Simulation summary

AlSiS in R-3m, +1.5% biaxial strain in the (0001) plane, other dimensions held | HSE06+D3(BJ) | calculated bandgap energy 1.85 eV
PtBaSe in P6_3/mmc | DFT-HSE06 | calculated bandgap energy 0.00 eV
AlInZnS4 in I-4 | DFT-PBEsol | K_0 42 GPa
Zn3Ga2Se6 in R3, +1% uniaxial strain along [0001] | PET-OMAD-S (machine-learned potential) | volume per atom 23.5 Å^3/atom
CaBa2B2O6 in C2/m | DFT-r2SCAN | heat of formation -3.10 eV/atom
CuRuZr4 in Cmmm | DFT-r2SCAN | longest Zr–X distance (X = first-shell neighbor) 3.292 angstrom
ordered InGaGeTe0.5Se2.5 in Amm2 | WC | density of states within about 0.4 eV of the Fermi energy 0.281 states/eV per atom
Bi3Sn2Hf4Sb3 in Fmm2 | DFT-r2SCAN | volume per atom 25.0 Å^3/atom
Cs2PdPt2Se4 in Fmmm | DFT-r2SCAN | D_calc 6.668 g cm⁻³ | nearest-neighbor distance averaged over all atoms 2.750 angstrom | lattice constant a 6.728 angstrom | unit-cell edge length b 11.16 angstrom | unit cell dimension c 14.30 angstrom | average nearest-neighbor distance around Pt (CN = 4) 2.473 angstrom
Ca2BiSb2 in Immm, +2.4% biaxial strain in the (100) plane | DFT-PBEsol | density of states within about 0.2 eV of the Fermi energy 0.432 states/eV per atom | strain energy per atom 6.016 meV atom⁻¹ | average in-plane stress (tensile positive) 1.321 GPa
ordered La2Te0.5Se1.5S in Pm | HSE06+D3(BJ) | K_0 36 GPa
Zr2Hf2CN3 in P4/mmm | DFT-PBEsol | volume per atom 11.8 Å^3/atom
TiHf2Te6 in P-3m1 | HSE06+D3(BJ) | density of states within about 0.2 eV of the Fermi energy 0.245 states/eV per atom | arithmetic mean of the Voigt and Reuss shear moduli 31.88 GPa | Young's modulus (Voigt–Reuss–Hill average) 74.75 GPa | elastic stiffness c11 88.67 GPa | elastic stiffness c12 13.55 GPa | elastic stiffness c13 17.06 GPa
TaScO4 in C2/c | PET-OMAD-S (machine-learned potential) | volume per atom 10.9 Å^3/atom
alpha-GeTe in R3m | DFT-HSE06 | calculated bandgap energy 0.75 eV [observed: optical gap 0.8 eV (crystalline, approximate absorption edge, probably Burstein-shifted above the true gap)]
Ni2RuMo in I4/mmm | LAK | volume per atom 13.0 Å^3/atom